First-principles data

Calculations on LuNiAs (space group No. 194) with OFR2 (remark: doubtful) yield an average DOS within approximately ±0.2 eV of the Fermi level of 0.368 states/eV per atom.
With PBEsol, we obtain for Zr6CoSe2 (space group No. 189) (remark: without LO-TO splitting) a highest phonon wavenumber at q = 0 (without LO–TO splitting) of 238 1/cm.
Calculations on SnAlSe (space group No. 129) with PBEsol (remark: doubtful: the cell is unstable against strain in DFT) yield a second-order elastic constant C11 of 68.77 GPa, a second-order elastic constant C12 of 88.89 GPa, a second-order elastic constant C13 of 25.01 GPa, a second-order elastic constant C33 of 80.67 GPa and a second-order elastic constant C44 of 2.73 GPa.
With PBEsol, we obtain for BeCd2Te3 (space group No. 156) ((0001)-plane biaxial strain: -2.4%) a cell volume per atom of 29.0 Å^3/atom.
With r²SCAN+rVV10, we obtain for Pb2STe (space group No. 166) (at 2 GPa) a softest optical mode frequency at q = 0 (negative if unstable) of 56.41 1/cm.
Calculations on Pd5SnP (space group No. 123) with r²SCAN yield a heat of formation of -0.56 eV per atom.
Calculations on TaNbV3 (space group Cm) with r²SCAN+SOC yield an average DOS within approximately ±0.2 eV of the Fermi level of 1.457 states/eV per atom.
Calculations on SrMgSb (space group I4/mmm) with r²SCAN yield a calculated energy band gap of 0.00 eV.
Calculations on Hg7Cu (space group No. 69) (same cell size and shape as Ag7Cu) with PBEsol yield a softest optical mode frequency at q = 0 (negative if unstable) of 24.28 1/cm.
Calculations on HgSn4S5 (space group No. 166) with HSE06 (remark: doubtful: the gap is so narrow that the bands may be inverted) yield an electron effective mass m* of 0.14 m₀.
With PBEsol, we obtain for LaAuZnGa2 (space group I-4m2) an incompressibility of 94 GPa.
Calculations on Hf2ZnGa (space group No. 123) with SCAN yield an average DOS within approximately ±0.2 eV of the Fermi level of 0.686 states/eV per atom and a mean carrier speed at the Fermi energy of 3.888 10⁵ m/s.
With PBEsol, we obtain for In5P3As2 (space group No. 44) (remark: without LO-TO splitting) a highest phonon wavenumber at q = 0 (without LO–TO splitting) of 321 1/cm.
Calculations on Mg2NiZn (space group Fm-3m) with HSE06 yield a heat of formation of -0.10 eV per atom.
Calculations on Rb4HCl2Br (space group No. 10) ([100] axis strained uniaxially by +0.5%) with HSE06 yield a calculated smallest direct gap of 4.675 eV, a total energy per atom referenced to zero strain of 0.045 meV/atom and a uniaxial stress σ (positive in tension) of 0.079 GPa.
Calculations on Sc8Zr2ZnHg (space group No. 139) ([110] axis strained uniaxially by -2%) with PET-OMAD-S (machine-learned potential) (remark: without LO-TO splitting) yield a highest phonon wavenumber at q = 0 (without LO–TO splitting) of 216 1/cm.
With PBEsol, we obtain for Na3AgCl3Br (space group No. 221) a calculated smallest direct gap of 3.237 eV.
With HSE06, we obtain for Cu3Al (space group No. 166) a heat of formation of -0.05 eV per atom. Measurements on Cu3Al (phase not stated) find a formation enthalpy of -16.8 kcal/mol (298 K).
With LDA, we obtain for CsGeSbBr6 (space group No. 149) a cell volume per atom of 37.7 Å^3/atom.
With r²SCAN, we obtain for BaLa2TiO6 (space group R3) a heat of formation of -3.38 eV per atom.
Calculations on CuInSe2 (space group P3m1) with PBEsol yield an incompressibility of 60 GPa. Measurements on CuInSe2 (chalcopyrite, I-42d) find a bulk modulus of 62 GPa.
Calculations on ScSbNi2O6 (space group R3) (-1.5% biaxial strain in the (11-20) plane) with evGW0@r²SCAN (remark: not the ground state; doubtful: the step to a band edge, which was taken from another method's bands, may not hold here) yield a calculated energy band gap of 4.37 eV.
Calculations on SrNiSi2 (space group No. 160) with SevenNet-0 (machine-learned potential) (remark: without LO-TO splitting) yield a highest phonon wavenumber at q = 0 (without LO–TO splitting) of 330 1/cm.
With PET-OMAD-S (machine-learned potential), we obtain for CsTe (space group No. 55) a cell volume per atom of 42.5 Å^3/atom.
Calculations on PtPd2Au (space group No. 123) with r²SCAN yield an electron-phonon resistivity at 300 K of 7.3 μΩ-cm.
With r²SCAN, we obtain for Ca2ThS4 (space group Cmmm) (-3% uniaxial strain along [001]) a maximum first-shell Th–neighbour separation r_max of 2.789 Å and an average transverse strain of 0.820 %.
Calculations on SrTeSO6 (space group No. 146) with r²SCAN+D3(BJ)-ATM (remark: doubtful) yield a hole conductivity effective mass (directional harmonic mean) of 3.955 m₀.
Calculations on CaTlO6I (space group No. 149) with LDA (remark: doubtful) yield a hole conductivity effective mass (directional harmonic mean) of 5.150 m₀.
Calculations on MoZnInF6 (space group No. 149) with PBEsol (remark: without LO-TO splitting) yield a highest phonon wavenumber at q = 0 (without LO–TO splitting) of 484 1/cm.
Calculations on CaSn2N2 (space group R-3m) with LDA yield a softest optical mode frequency at q = 0 (negative if unstable) of 67.92 1/cm.
With r²SCAN, we obtain for LuRh3B2 (space group No. 191) a ρ0 × λ (∥ c) of 5.655 10⁻¹⁶ Ω m².
With PET-OMat-S (machine-learned potential), we obtain for ScPd2Au (space group No. 123) a heat of formation of -0.84 eV per atom.